Computed values

With vdW-DF2, we obtain for the (11-20) surface of SrAuP (P-6m2) (8.5 Å film) an electron affinity of 2.94 eV.
With HSE06 hybrid DFT, we obtain for the (110) orthorhombic Mn<sub>5</sub>Fe<sub>2</sub>Ni<sub>3</sub> surface (Cmmm, No. 65) (film thickness 6.9 Å) (remark: doubtful) a work function of 3.86 eV.
With N12, we obtain for the point defect As<sub>Si</sub> in orthorhombic Ba<sub>3</sub>Ge<sub>2</sub>Si<sub>2</sub> (Immm, No. 71) (1 out of 10) (remark: doubtful: it includes the strain energy of another functional's geometry) a substitution energy of -0.24 eV.
With DFT (PBEsol), we obtain for a neutral Sc-on-Bi antisite in Sc4BiSe3 (Pmmm) (32-atom cell, from the pure elements) a formation energy of 2.81 eV.
Calculations on orthorhombic BaCuSO (Pmmm, No. 47) with SevenNet-0 (machine-learned potential) yield a bulk modulus of 67 GPa.
Calculations on a sheet of In3GaSe4 (Cm) (2 layers) with rVV10 yield a mean electron effective mass of 0.14 electron masses.
With r2SCAN meta-GGA, we obtain for trigonal Co<sub>3</sub>CuSn<sub>6</sub> (P3m1, No. 156) a volume of 18.8 Å³ per atom.
Calculations on orthorhombic RhIrPt<sub>2</sub> (F222, No. 22) with r2SCAN meta-GGA yield a density of states within about 0.4 eV of the Fermi level of 1.313 states/eV per atom, a shear modulus (Hill average) of 131.8 GPa, a Young's modulus (Hill average) of 345.3 GPa, an energy of mixing from RhPt3 and RhIr3 in the I4/mmm structure of 33.20 meV/atom, a Poisson's ratio (Hill average) of 0.310 and a longitudinal speed of sound in a polycrystal of 4.952 km/s.
With HSE06 hybrid DFT, we obtain for CaC2N2S2 (C2/c) a calculated band gap of 4.59 eV.
Calculations on the (100) tetragonal HfAuN surface (I4/mmm, No. 139) (film thickness 5.8 Å) with optB88-vdW (remark: doubtful) yield a work function of 3.93 eV.
Calculations on a neutral Sr vacancy in SrLaRu2Ge2 (P4mm) (24-atom cell) with PBEsol+DMFT yield a largest lasting moment of a d shell in the paramagnet of 0.063 μB and a largest instantaneous moment of a d shell of 1.478 μB.
Calculations on the point defect S<sub>Sb</sub> (site 3 of 3) in triclinic In<sub>6</sub>AsSb<sub>5</sub> (P-1, No. 2) (1 out of 10) with DFT (PBEsol) yield a substitution energy of -0.94 eV.
Calculations on the point defect Mn<sub>Co</sub> in tetragonal ScCoAl<sub>5</sub> (P4/mmm, No. 123) (1 out of 4) with r2SCAN meta-GGA yield a lattice constant a of 4.116 Å, a lattice constant c of 6.637 Å, a mean distance from the doped site to its 8 nearest neighbours of 2.425 Å and a change in volume per atom of 0.764 %.
Calculations on a sheet of Mo5S7SeTe2 (Cm) (2 layers) with SOGGA (remark: doubtful) yield an ionization potential of 5.20 eV.
Calculations on the (11-20) surface of V4AuSiC2 (P-6m2) (5.8 Å film) with r2SCAN+SOC (remark: doubtful: it includes the strain energy of another functional's geometry) yield a surface energy of 2.67 J/m².
With r2SCAN meta-GGA, we obtain for rhombohedral LaAlB<sub>2</sub>O<sub>6</sub> (R-3, No. 148) a lattice constant a of 4.804 Å and a lattice constant c of 15.83 Å.
With r2SCAN meta-GGA, we obtain for a (100) film of ScHfCu (about 8 Å thick) a work function of 3.49 eV.
With DFT (PBEsol), we obtain for monoclinic MoGe<sub>11</sub>N<sub>16</sub> (P2/m, No. 10) (remark: doubtful: the moment doesn't fit the electron count, so bands are partly filled on this k-mesh) a largest spin moment on one atom of 0.985 μB.
With PET-OMat-S (machine-learned potential), we obtain for hexagonal MnWIr<sub>6</sub> (P-6m2, No. 187) (remark: not the ground state) a volume of 14.4 Å³ per atom.
With r2SCAN meta-GGA, we obtain for the (010) monoclinic Ba<sub>3</sub>CuIn surface (C2/m, No. 12) (film thickness 8.6 Å) a work function of 2.13 eV.
With HSE06 hybrid DFT, we obtain for FeIr7 (Fm-3m) a density of states within about 0.4 eV of the Fermi level of 0.578 states/eV per atom and a largest spin moment on one atom of 3.732 μB.
Calculations on tetragonal Sr<sub>3</sub>Co<sub>2</sub>O<sub>4</sub>Cl<sub>2</sub> (I4/mmm, No. 139) with r2SCAN meta-GGA yield a net magnetic moment of 0.43 μB per atom.
Calculations on a thin (010)-oriented layer of MgCdZn<sub>3</sub>Te<sub>5</sub> (~9 Å thick, indexed on the ordered crystal's axes, outermost Te replaced by S) with HISS yield a calculated smallest direct gap of 2.751 eV.
Calculations on the (0001) hexagonal VIr<sub>3</sub> surface (P6<sub>3</sub>/mmc, No. 194) (film thickness 8.6 Å) with r2SCAN meta-GGA yield a work function of 5.47 eV.
With r2SCAN meta-GGA, we obtain for orthorhombic La<sub>6</sub>Pd<sub>12</sub>PtZn<sub>4</sub> (Amm2, No. 38) (pair in the close arrangement) a shortest distance between the two Pt atoms of 4.492 Å.
Calculations on Ni substituting for Ti in Ti4Co7Ge6 (Im-3m) (25% Ni) with optB88-vdW yield a density of states within about 0.4 eV of the Fermi level of 0.642 states/eV per atom.
With r2SCAN meta-GGA, we obtain for monoclinic RhPt<sub>8</sub>Al<sub>2</sub> (C2/m, No. 12) a lattice constant a of 13.96 Å, a lattice constant b of 3.925 Å, a lattice constant c of 6.236 Å, a density of 17.50 g/cm³, a mean distance to the nearest neighbour of 2.618 Å and a β of the conventional cell of 107.5 °.
With DFT (PBEsol), we obtain for orthorhombic CrMo<sub>2</sub>WPt<sub>4</sub>Pd<sub>4</sub> (Pmm2, No. 25) a density of states within about 0.4 eV of the Fermi level of 0.721 states/eV per atom, a spin polarisation near the Fermi level of 11.62 %, a largest spin moment on one atom of 1.694 μB and an energy of mixing from MoWPt2Pd2 and CrMoPt2Pd2 in the Pmm2 structure of 0.112 meV/atom.
With SCAN, we obtain for a freestanding sheet of monoclinic SnGeSSe (P2<sub>1</sub>/m, No. 11) (2-layer) an electron affinity of 3.86 eV.
Calculations on TlPb5Sn2S4Se4 (P1) (close pair) with HSE06 hybrid DFT yield a calculated widest gap near the Fermi level of 0.492 eV and a calculated gap between filled and empty levels of 0.492 eV.
With optB86b-vdW, we obtain for the (110) cubic InNiSb surface (F-43m, No. 216) (film thickness 10.9 Å) (remark: doubtful: it includes the strain energy of another functional's geometry) a surface energy of 0.78 J/m².
With HSE06 hybrid DFT, we obtain for the (11-20) hexagonal Ta<sub>2</sub>BP surface (P6<sub>3</sub>/mmc, No. 194) (film thickness 8.3 Å) a calculated band gap of 0.00 eV.